With phonons at Γ and the response to a field (r2SCAN+rVV10), we obtain for CuAu-ordered AlGaAs2 (P-4m2) a total (electronic + ionic) dielectric constant passed to AMSET of 11.6 and an effective polar phonon frequency in energy units of 40 meV.